{"formula": "Zr2Y3N4", "sg": "P-3m1", "case": "neutral Zr_Y (6-fold site), 36-atom simulation cell", "xc": "r2SCAN+D3(BJ)-ATM", "DOS within ~0.4 eV of EF [states/eV per atom]": 0.370}
{"formula": "ordered CdSe0.5Te0.5", "sg": "P4/nmm", "case": "(100) face, slab thickness = 6.2 Å", "xc": "r2SCAN+D4", "theoretical bandgap [eV]": 0.00}
{"formula": "Sc4NS", "sg": "C2/m", "xc": "DFT-HSE06", "DOS within ~0.4 eV of EF [states/eV per atom]": 0.443}
{"formula": "ordered Sr0.8Ca0.2S", "sg": "I4/mmm", "case": "(100) face, slab thickness = 4.2 Å", "xc": "optB88-vdW", "IP [eV]": 4.90}